Simulation summary

We ran PBEsol on BaCaMg2Bi4 (Imma) and found that its mixing energy relative to BaMgBi2 and CaMgBi2 in the P4/nmm structure is 16.28 meV atom⁻¹.